## Y2Si3Ge [C2221]
BEEF-vdW results
electronic density of states near the Fermi level (within about 0.4 eV): 0.384 states/eV per atom
energy relative to the composition-weighted average of YSi2 and YGe2 in their I41/amd forms: 21.97 meV atom⁻¹

## VMg4O5 [I4/m]
hybrid DFT (HSE06) results
remark: not the ground state; without LO-TO splitting
ω_max(Γ): 562 cm^-1

## Y2ZrP3 [I4/mmm], +1% biaxial strain in the (001) plane
rev-vdW-DF2 results
remark: without LO-TO splitting
ω_max(Γ): 336 cm^-1

## Cu2PtIr [P4mm], on the lattice of IrNiCu2
DFT (PBEsol) results
basal-plane ρλ: 6.099 10⁻¹⁶ Ω m²
ρ0λ along c: 10.55 10⁻¹⁶ Ω m²